Within rev-vdW-DF2//r2SCAN+rVV10, the reaction Cu(hfac)* + Cl* + Hhfac(g) → Cu(hfac)2* + HCl(g) at a top Cu atom (originally bonded to 4 Cl) on CuCl2(001) (1.67 nm² cell) (remark: not checked against measurements; a lower magnetic state may exist; its electronic state is in doubt) is found to have a reaction energy for uptake of the ligand of -0.18 eV.
Within HSE06 on r2SCAN geometries, an O atom (bonded to 4 Zn; 3.99 Å from the defect) at interstitial H (charge +1; as a hydroxyl; nearest metals Zn at 2.5 Å, Zn at 2.5 Å, Zn at 2.5 Å, Zn at 2.9 Å and Ga at 2.9 Å) in amorphous gallium zinc oxide with an atomic Ga:Zn ratio of 1:2 (remark: such values missed their lab check; a learned potential made the glass) is found to have an electric quadrupole coupling constant C_Q of the O-17 nucleus of 2.84 MHz.
An O atom (bonded to 2 In and 2 Ga; 3.72 Å from the defect) at an O vacancy (charge +2; the missing O was bonded to 2 In, 1 Ga and 1 Zn; nearest metals In at 2.2 Å, Ga at 2.3 Å, In at 2.3 Å, Zn at 2.9 Å and Zn at 3.4 Å) in amorphous 2:1:3 indium-gallium-zinc oxide was studied in HSE06 on r2SCAN geometries (remark: such values missed their lab check; a learned potential made the glass; includes a lasting rearrangement of the glass), where its electric quadrupole coupling constant C_Q of the O-17 nucleus equals -1.76 MHz.
Within transition-state theory on ωB97M-V//r2SCAN+rVV10, the reaction BuSH → SBu* + H* (by S-H scission, opening one of the surface's Si-O bonds; BuSH = butanethiol) on a-SiO$_2$ (4.1 OH/nm²) (supercell area 1.45 nm², p$_{gas}$ = 10 Pa) (remark: r2SCAN+rVV10 missed its lab check on sticking probabilities; a lower path may exist; one patch of a glass that a learned potential made; the product can fall back, so it assumes a further step that takes 1 s; the slab has a lower form; with estimated vibrations) is found to have a log₁₀ of the net reaction rate per surface site (s⁻¹) at 150 °C, side reactions ignored of -11.9, a log₁₀ of the net reaction rate per surface site (s⁻¹) at 250 °C, side reactions ignored of -12.3, a log₁₀ of the net reaction rate per surface site (s⁻¹) at 350 °C, side reactions ignored of -12.7 and a log₁₀ of the net reaction rate per surface site (s⁻¹) at 450 °C, side reactions ignored of -12.9.
Within DD-PBE0 on HSE06 geometries, interstitial C next to interstitial O in 4H-SiC (space group P63mc) (4H polytype, charge +1, spin 1/2, about Cs symmetry, nucleus: C with 2 C at 1.44 to 1.48 Å and 1 Si at 1.72 Å, part of the defect and with the most spin) is found to have a ¹³C Fermi contact term a of 47.4 MHz, a dipolar part of the ¹³C hyperfine interaction, (A∥ − A$_{iso}$)/2 of 50.5 MHz and a Voronoi spin population of the atom of 0.494 electrons.
Si on Hf's site next to interstitial N in monoclinic HfO2 (space group P21/c) (charge 0, spin 1/2, about C1 symmetry, nucleus: O with 1 Si at 1.68 Å and 2 Hf at 2.14 to 2.20 Å, 2.68 Å from the atom with the most spin) was studied in hybrid DFT (HSE06) (remark: this charge is never the stable one), where its a$_{iso}$(¹⁷O) equals -4.25 MHz, its anisotropic part b of the ¹⁷O hyperfine interaction (A∥ = a$_{iso}$ + 2b) equals -2.33 MHz, its e²qQ/h for ¹⁷O equals -3.73 MHz, its EFG asymmetry (V$_{xx}$ − V$_{yy}$)/V$_{zz}$ equals 0.70, its Voronoi spin population of the atom equals 0.012 electrons and its l = 0 projected spin population in the atom's PAW sphere equals 0.001 electrons.
gaseous PtO2 (name: platinum dioxide) was studied in ωB97M-V//ωB97X-D3(BJ) (remark: not checked against measurements; the double hybrid and the other functionals disagree; spin-contaminated), where its vertical detachment energy of the anion equals 3.21 eV.
A Sb substitutional on N (SbN) in wurtzite GaN (total magnetic moment 1 μB for q = +1 and 0 μB for q = 0) was studied in HSE06 + one-dimensional multiphonon theory (remark: from an extrapolated curve; such values missed their lab check badly, and real capture can be far faster), where its direct nonradiative multiphonon hole capture cross section at T = 300 K, initial charge state 0 equals 1.1e-15 cm², its direct nonradiative multiphonon hole capture cross section at T = 150 K, initial charge state 0 equals 9.2e-16 cm², its direct nonradiative multiphonon hole capture cross section at T = 450 K, initial charge state 0 equals 1.4e-15 cm², its hole trapping coefficient at 300 K via direct multiphonon emission, trap charge state 0 prior to capture equals 1.1e-08 cm³/s and its E$_a$ of the hole-capture cross-section σ$_p$(T) around 300 K (initial charge state q = 0) equals 0.01 eV.
gaseous GaMe(OSiH3) (name: methyl(siloxo)gallium) was studied in ωB97X-D3(BJ), where its Ga–C distance equals 1.997 Å, its Ga–O distance equals 1.803 Å and its C–Ga–O angle equals 113 degrees.
the gas-phase reaction SeI2 + NH3 → SeI(NH2) + HI was studied in PBE0-D3(BJ) (remark: not checked against measurements), where its reaction enthalpy change, ΔH$_{rxn}$ (298 K) equals 66.4 kJ mol⁻¹ and its entropy of reaction, ΔS$_{rxn}$ (T = 298 K, P = 1 bar) equals -2 J/(mol K).
Within r2SCAN + T-matrix and Boltzmann transport, S on C's site in C (space group Fd-3m) (charge +1, 1 unpaired electron, no free-carrier scattering, 1e20 defects/cm³) (remark: this method missed its lab check on dopants that give free carriers; leaves out scattering by the defect's spin or reorientation) is found to have a κ$_L$ at 200 K of 1140 W m⁻¹ K⁻¹, a κ$_L$ at 400 K of 476 W m⁻¹ K⁻¹ and a κ$_L$ at 600 K of 397 W m⁻¹ K⁻¹.
Ge:P (Fd-3m, 3.12 at.% substitutional, N_P = 1.4×10²¹ cm⁻³) (neutral dopants in a periodic supercell, undoped r2SCAN lattice parameters, without SOC, CBM taken at L) was studied in HSE06 on r2SCAN geometries (remark: not checked against measurements), where its VBM shift upon doping, with host-core alignment equals -0.112 eV, its unfolded spectral weight of the valence band maximum equals 97 %, its VBM weight on P equals 2.4 %, its CBM energy of the doped crystal relative to the pristine CBM, after alignment at the host cores equals -0.160 eV, its conduction-band-edge spectral weight after doping equals 96 % and its P contribution to the conduction band minimum equals 4.1 %.
Within LDA on r2SCAN geometries, the I2 stacking fault on (0001) in ZnO (space group #186) (2% biaxial compressive strain in the plane) (remark: not checked against measurements) is found to have a planar fault energy of 36.6 mJ/m².
Au on Si's site next to C on Si's site in diamond cubic Si (space group Fd-3m) (charge 0, Cs but nearly C3v symmetry, local vibrational mode: the highest of 2) was studied in RPBE at r2SCAN's lattice, where its harmonic mode frequency ω (64-site supercell, Brillouin zone sampled at one point) equals 675 cm⁻¹.
A Zn substitutional on Ta (ZnTa) in Aurivillius-phase SrBi$_2$Ta$_2$O$_9$ (space group #36) was studied in hybrid DFT (HSE06) (remark: the host's gap is unsure), where its (2+/0) defect level above the top of the valence band equals 0.85 eV and its (2+/0) defect level below the bottom of the conduction band equals 2.94 eV.
interstitial H near the interface of SiO2 on 4H-SiC(1-100) (1.8 Å into the amorphous SiO2 from interface 1, bonded to 1 O at charge +1, bonded to 1 O at charge -1) was studied in TASK (remark: one site in one model; the H stays a proton, with its electrons on the stack's own atoms; the same calculation in HSE06 missed its lab check), where its (+1/0) charge transition level above the VBM of 4H-SiC equals 0.72 eV and its (0/-1) charge transition level above the VBM of 4H-SiC equals 1.20 eV.
gaseous ZrCl3(NHMe) (name: trichloro(methylamido)zirconium) was studied in ωB97M-V//ωB97X-D3(BJ), where its contribution of zirconium 4d atomic orbitals to the molecular orbital holding the excess electron in the relaxed anion equals 74 %, its contribution of chlorine 3p atomic orbitals to the molecular orbital holding the excess electron in the relaxed anion equals 10 %, its contribution of zirconium 5s atomic orbitals to the molecular orbital holding the excess electron in the relaxed anion equals 7 %, its fraction of the relaxed anion's excess-electron orbital outside the occupied free-atom shells equals 7 % and its rms radius of the added electron's orbital at the anion equilibrium geometry equals 1.6 Å.
Within DFT (r2SCAN), one added water molecule (whole or as two hydroxyls) in amorphous In-Zn oxide (In:Zn = 1:1) (mean over sites beside voids, Fermi level at the conduction band minimum, against water vapour) (remark: a learned potential made the glass; not checked against measurements, and a related check on crystals missed; without dispersion) is found to have a formation energy (charge 0, as two hydroxyls) of -1.19 eV and a formation energy (charge 0, as a whole molecule) of -0.53 eV.
a threefold-coordinated Ge atom with one dangling bond and three O neighbours, near the interface between GeO$_2$ and Ge(001) (3.7 Å into the amorphous GeO2 from interface 2, total charge 0, reaction: Ge-H + H2O → Ge-OH + H2) was studied in HISS (remark: one path at one site in one model; not checked against measurements), where its relative energy of the initial configuration (zero: neutral passivated defect alone + gaseous H$_2$O) equals -0.43 eV and its transition state (TS) energy with the non-interacting neutral passivated defect and H$_2$O gas molecule as the reference equals 2.02 eV.
a two-atom system of uncharged Sn and Lu in free space (lowest electronic state found, unrestricted calculation) was studied in scalar-relativistic r2SCAN, where its ⟨S²⟩ at 0.9 Å equals 3.77, its ⟨S²⟩ at 1 Å equals 3.76, its ⟨S²⟩ at 1.1 Å equals 0.76, its ⟨S²⟩ at 1.2 Å equals 0.76, its ⟨S²⟩ at 1.3 Å equals 0.76 and its ⟨S²⟩ at 1.4 Å equals 0.76.
Slip by 1/2[1-11] on (110) in W (space group #229) (3% out-of-plane tensile strain, with work against the resulting constant stress counted in the energy) was studied in DFT (r2SCAN) (remark: not checked against measurements), where its unstable stacking energy, atoms relaxed only perpendicular to the fault plane equals 1658 mJ/m², its fraction of the full slip at which the generalized stacking fault energy peaks, relaxed only along the normal equals 0.5 and its maximum restoring stress, relaxation along the plane normal only equals 19.38 GPa.
calcium-doped ZrO$_2$ in the polar Pca2_1 phase, Ca on 3.12% of cation sites with compensating V_O on 1.56% of O sites ((111) epitaxial film, -1% biaxial strain, alloy modeled by one Zr$_{31}$CaO$_{63}$ SQS) was studied in r2SCAN+rVV10, where its effective coordination of Ca atoms equals 6.0, its mean bond length around Ca equals 2.292 Å, its effective coordination of Zr atoms equals 6.7, its mean bond length around Zr equals 2.137 Å, its effective coordination of O atoms equals 3.4 and its mean bond length around O equals 2.138 Å.
Within r2SCAN-D4//ωB97X-D3(BJ), the gas-phase dissociation 2-C4F8 → CF3CFCFCF2 + F (parent molecule: (E)-octafluoro-2-butene) (remark: not checked against measurements) is found to have a bond dissociation energy at 0 K of 4.63 eV.
paired Y_Hf and V_O at the 180° DW on (100) in o-Hf$_{0.5}$Zr$_{0.5}$O$_2$ (Pca2_1) (one defect pair of net charge +1 per 51 Å² of wall, located at (0, 0, 0) and (0.25, -0.25, 0.25) of the non-polar parent cell, 3-coordinate oxygen site, cation species alternating plane by plane along c, tetragonal pattern conserved, polar layers in registry, oxygen remaining in its tetrahedral cation cage during wall motion) was studied in HSE06 on r2SCAN+rVV10 geometries (remark: not checked against measurements; the defect changes its form as the wall passes; a layer can be half reversed, so the wall's places are only nominal; the wall slides freely from some places; the fixed cell favours places midway through a step; depends on the cell's width; uncorrected for its images' field, which can attract the wall), where its overall energy barrier for the domain wall to pass the defect, easier direction equals 0.816 eV and its largest overall uphill energy for the domain wall to get past the defect, harder of the two directions equals 0.942 eV.
the gas-phase reaction Co(acac)(C2H4)2 + H2 → CoH(C2H4)2 + Hacac (acac: acetylacetonato) was studied in PBE0-D3(BJ) (remark: not checked against measurements; a ground state's spin is unsure), where its reaction enthalpy change, ΔH$_{rxn}$ (298 K) equals 131.3 kJ mol⁻¹ and its entropy of reaction, ΔS$_{rxn}$ (T = 298 K, P = 1 bar) equals 72 J/(mol K).
C solute at the CSL-matched Cu(111)‖Ti(0001) interface (one impurity atom per 0.66 nm², near-coincidence match of 4:3 surface cells, in-plane rotation 30°, misfit accommodated by straining the titanium -0.6% and -0.6%) was studied in DFT-PBEsol (remark: not checked against measurements; an idealized interface, with no sites tried inside the Ti; a lower, rearranged form isn't counted), where its minimum segregation energy over all sites, relative to an interstitial site in bulk Cu (negative if bound) equals -2.17 eV.
Within PBE0-D3(BJ)//ωB97X-D3(BJ), the gas-phase dissociative electron attachment e⁻ + Al(SiMe3)Cl → AlCl⁻ + SiMe3 (remark: not checked against measurements) is found to have a thermochemical threshold at 0 K of 0.94 eV.
a freestanding AlN thin film with (10$\bar{1}$0) orientation and 6 cation layers derived from the wurtzite structure (P63mc) (in-plane lattice: relaxed, reference area: as cut, surfaces: bare) was studied in one-shot HSE06 on r2SCAN+rVV10 orbitals and geometries (remark: not checked against measurements), where its specific surface energy (mean of both faces) equals 2.35 J/m^2 and its energy relative to bulk wurtzite (P63mc) equals 376.6 meV per cation.
SiBr$_3$N(CH$_3$)$_2$* → N(CH$_3$)$_2$* + SiBr$_3$* on the Si-terminated C49-TiSi$_2$(021) surface (a < c < b) was studied in harmonic transition-state theory on RPBE//rev-vdW-DF2 (remark: only an estimate, as no saddle converged), where its log10 of the backward rate constant in site⁻¹ s⁻¹ at 300 °C and unit coverages equals -4.1 and its log10 of the reactive uptake coefficient per gas-surface collision at T = 300 °C equals -22.5.
Within scalar-relativistic ωB97M-V, a two-atom system of uncharged Mn and Cs in free space (lowest-energy electronic solution found, vs. two non-interacting atoms) (remark: not checked against measurements) is found to have a pair interaction energy at an interatomic distance of 0.3 Å of 8506.4 eV, a pair interaction energy at an interatomic distance of 0.35 Å of 5753.6 eV, a pair interaction energy at an interatomic distance of 0.4 Å of 4042.8 eV, a pair interaction energy at an interatomic distance of 0.45 Å of 2901.2 eV, a pair interaction energy at an interatomic distance of 0.5 Å of 2080.9 eV and a pair interaction energy at an interatomic distance of 0.6 Å of 1122.7 eV.
Within rev-vdW-DF2//r2SCAN+rVV10, the reaction Mo(CO)6 → Mo(CO)5* + CO at a full inhibitor layer of butanoic acid (bound by nPrCOOH + NH2* → C4H7O2* + NH3; 4.3 per nm²), less one molecule per cell, on a-Si$_3$N$_4$ surface bearing 4.3 NH$_2$ groups and 4.3 NH groups per nm² (in-plane cell area 1.16 nm²) (remark: not checked against measurements; its edge-sharing tetrahedra may be unusually reactive; one patch of a glass that a learned potential made; the slab has a lower form) is found to have a ΔE$_r$ for forming the adsorbed products from the non-interacting reactants of 1.15 eV.
A C atom (bonded to F, and to 3 Ru of the surface) of intact adsorbed CF on adsorbate-free Ru (0001) facet (coverage 0.99 × 10¹⁴ cm⁻²) was studied in r2SCAN ΔSCF on r2SCAN+rVV10 geometries (remark: not checked against measurements), where its shift in C 1s core ionisation energy (binding energy plus adsorbate-free surface work function) relative to carbon attached to 4 H in CH$_4$ gas equals -0.95 eV, its initial-state component of the C 1s XPS chemical shift with respect to C coordinated by 4 H in gaseous CH$_4$, after addition of the adsorbate-free substrate's work function equals 4.09 eV and its screening contribution to the C 1s binding energy shift with respect to C bound to 4 H in gaseous CH$_4$, with the work function of the adsorbate-free surface added equals -5.04 eV.